MoReS₃Se in Pmm2, no. 25, Ga incorporated on the Re sublattice (next to 4 S and 2 Se), 1 out of 4 / rVV10 / substitution energy: 1.21 eV
LiBeSb in Cmc21, Hg substituting for Li, 1 in 8 / PET-OMat-S (machine-learned potential) / substitution energy: 2.53 eV
In2Ga2Al3Sb7 in Imm2, Cd substituting for Al (site 1 of 2), 1 in 6 / optB86b-vdW (remark: doubtful: it includes the strain energy of another functional's geometry) / substitution energy: 0.67 eV
SnGeBi₄Te₈, Zr incorporated on the Bi sublattice (site 2 of 2) in a sheet, 1 out of 8 / r²SCAN / substitution energy: -1.43 eV
ThSi2-type yttrium disilicide in I4₁/amd, no. 141, Sb incorporated on the Si sublattice, 1 out of 36 / PBEsol (remark: doubtful) / substitution energy: 1.21 eV
6H-barium titanate, vanadium incorporated on the Ti sublattice (site 1 of 2), 1 out of 6 / r2SCAN+D3(BJ) (remark: doubtful: the cell's symmetry or starting geometry may have kept it from a lower structure) / substitution energy: 2.40 eV
Hf₂Ge in I4/mcm, no. 140, Sc incorporated on the Hf sublattice, 1 out of 16 / HSE06 / substitution energy: 0.27 eV
Au₆Sn₂Bi in C2/c, no. 15, Mn incorporated on the Bi sublattice, 1 out of 4 / r²SCAN / substitution energy: -0.62 eV
NbW₂C₃ in P-6m2, no. 187, N incorporated on the C sublattice (next to 6 W), 1 out of 12 / PBEsol / substitution energy: -1.57 eV
BiSeI in Pnma, Br substituting for I, 1 in 8 / PBEsol / substitution energy: -0.26 eV
PdIn6 in P4/mmm, Sn substituting for In (site 1 of 3), 1 in 24 / BEEF-vdW (remark: doubtful: it includes the strain energy of another functional's geometry) / substitution energy: 0.20 eV
Zn4SSeTe2 in R3m, Hg substituting for Zn (next to 3 S and 1 Te), 1 in 16 / PBEsol / substitution energy: 0.70 eV